Simulation summary

Crystal; Space group; System; Method; Remark; Result; experiment
Zr2CoNi; P21/m; at 12 GPa; EAM (force field); doubtful: it relaxed to a cell whose proportions differ from the given one's by over 8%; average volume per atom 15 A^3/atom; -
ZrTaPt; P4/nmm; -; HSE06 hybrid DFT; -; bulk elastic modulus 172 GPa; -
Pd-Ni-Ga compound PdNi2Ga; P4/mmm; -; HSE06 hybrid DFT; doubtful: it relaxed to a cell whose proportions differ from the given one's by over 8%; formation energy from the elements -0.5 eV atom⁻¹; -
tantalum molybdenum silicide (Ta2MoSi2); P4/mbm; -; HSE06 hybrid DFT; -; computed E_gap 0.0 eV; -
Ga3BN4; P-43m; -; DFT (PBEsol); -; "κl,avg (300 K) 81.09 W m-1 K-1; average lattice thermal conductivity of the isotopically pure crystal at 300 K 90.82 W m-1 K-1"; -
AlBNP; P3m1; -; PET-OMAD-S (machine-learned potential); -; average volume per atom 11 A^3/atom; -
wurtzite ZnO; -; (10-10) in-plane biaxial strain of -0.8%; DD-r2SCANH; -; computed min. direct gap 2.815 eV; unstrained ZnO (adamantine, P63mc): band gap 3.3 eV (300 K)
Ag-Cu compound Ag3Cu; I4/mmm; -; DFT-LDA; -; lowest optical-branch frequency at the BZ center (negative for an imaginary mode) 125.0 cm-1; -
In2HgSeTe3; P1; -; DFT (PBEsol); -; average volume per atom 33 A^3/atom; -
BeBa3N2O; P4/mmm; -; HSE06 hybrid DFT; -; computed E_gap 1.4 eV; -
Ge2BiNbO6; R3; -; r2SCAN+rVV10; -; average volume per atom 16 A^3/atom; -
Y4Se3O4; Amm2; -; HSE06 hybrid DFT; -; average volume per atom 18 A^3/atom; -
ordered HgS0.8Se0.2; R3m; -; MACE-MPA-0 (machine-learned potential); -; lowest optical-branch frequency at the BZ center (negative for an imaginary mode) 17.65 cm-1; -
barium calcium fluoride (BaCa2F6); Immm; -; r2SCAN+rVV10; -; computed min. direct gap 7.529 eV; -
Al3BP3As; Pmm2; -; GFN1-xTB (tight binding); -; average volume per atom 19 A^3/atom; -
W-Pt compound WPt8; I4/mmm; -; DFT (PBEsol); without LO-TO splitting; highest phonon wavenumber at q = 0 (without LO–TO splitting) 185 cm-1; -